{"formula": "CdGa4Sb4S", "sg": "R3m, no. 160", "xc": "HSE06 with spin-orbit coupling", "overall uniaxial spin fraction at the conduction band minimum in HSE06 [%]": 50, "Eg^dir − Eg (HSE06+SOC) [eV]": 0.00, "valley splitting at the valence band maximum (HSE06) [meV]": 0.000, "HSE06 Rashba fraction of the CBM spin texture [%]": 100, "Rashba character of the spin texture around the valence band maximum in HSE06 [%]": 0.00}